First-principles data

When the gas-phase reaction WF6 + Si(OH)(OSiH3)3 → W(OH)F5 + SiF(OSiH3)3 (second reactant: a molecular model of a lone silanol; surface modeled: silica) is calculated with ωB97X-D3(BJ), the 298 K reaction entropy at 1 bar is 19.2 J/(mol K) and the ΣZPE(products) − ΣZPE(reactants) is -2.2 kJ mol⁻¹.

When a defect pair of the H interstitial and a substitutional S atom in diamond (carbon) (charge 0, spin 1/2, about Cs symmetry, nucleus: C with 4 C at 1.54 to 1.57 Å, 2.8 Å from the atom with the most spin) is calculated with DD-PBE0 on HSE06 geometries, the isotropic ¹³C hyperfine coupling constant is 19.0 MHz, the ¹³C anisotropic hyperfine parameter b (A∥ = a + 2b) is 0.56 MHz and the net spin within the atom's Voronoi cell is 0.011 electrons.

We ran r2SCAN+rVV10 on CF2/fluorinated MgO(111), 13.1 nm⁻² bridging F (molecular adsorbate, areal density 1.09 nm⁻²) and found that its shortest nonbonded distance from C of the adsorbed species to F of the substrate surface is 2.74 angstrom and its largest C-F bond length change, adsorbed minus free molecule is 0.001 angstrom.

We ran HSE06 on r2SCAN geometries on an O atom (neighbours Ga at 1.84 Å (which has 4 O), In at 2.13 Å (5 O), In at 2.18 Å (6 O); 2.51 Å from the defect) at an O vacancy (charge 0; the missing O was bonded to 1 In and 2 Ga; nearest metals Ga at 1.5 Å, Ga at 1.7 Å, In at 2.2 Å, Ga at 3.5 Å and Ga at 3.6 Å) in amorphous oxide of In and Ga in the atomic ratio 1:5 (remark: such values missed their lab check; a learned potential made the glass; the sign means little, as η is near 1) and found that its ¹⁷O QCC (C_Q) is 3.87 MHz and its ηQ is 0.85.

We ran rev-vdW-DF2 on the transfer of one nitrogen atom from N2O* to the surface, leaving NO*, on Ir(111) initially covered with 1.9 Cp rings/nm² (slab cell with a surface area of 1.61 nm²) (remark: this method missed its lab check on clean surfaces' barriers; the layer has a lower arrangement that the search missed; the barrier may be too high, as the path starts above the reactants' lowest state; counts from the reactant's rearranged layer; the top may be too high, as its layer is in a higher form than the reactant's) and found that its activation barrier for the back reaction starting from separately adsorbed products is 1.75 eV and its ETS relative to the gas-phase reactant is -0.16 eV.

When the transition state of the gas-phase abstraction Rh(EtCp)(CO)2 + H → Rh(cyclo[C(CHCH3)CHCHCHCH])(CO)2 + H2 (on the S = 1/2 spin surface) is calculated with ωB97X-D3(BJ), the length of the breaking C–H bond is 1.27 angstrom, the Mayer bond order (MBO) of the C–H bond being broken is 0.56, the interatomic distance of the nascent H-H bond is 1.01 angstrom and the Mayer bond-order index for the developing H-H bond is 0.42.

When 4-layer GaS with stacking sequence AbbA-BccB-CbbC-AccA (stacking written from the bottom layer up, anion sites capitalized) is calculated with HSE06 on r2SCAN+rVV10 geometries (remark: not checked against measurements), the absolute Γ-point VBM position (referenced to the vacuum above) is -6.272 eV, the fraction of the VBM state localized on layer 1 from the bottom is 13 %, the fraction of the VBM state localized on layer 2 from the bottom is 37 %, the fraction of the VBM state localized on layer 3 from the bottom is 37 %, the fraction of the VBM state localized on layer 4 from the bottom is 13 % and the E_CBM at M w.r.t. the vacuum above the top surface is -3.730 eV.

We ran r2SCAN on HSE06 geometries on Cl on O's site next to F on O's site in α-Al2O3 (space group R-3c) (charge +1, spin 1/2, about C1 symmetry, nucleus: Al with 5 O at 1.80 to 2.20 Å, with the most spin) (remark: this charge is never the stable one) and found that its ²⁷Al quadrupolar coupling constant is -5.73 MHz and its net spin within the atom's Voronoi cell is 0.237 electrons.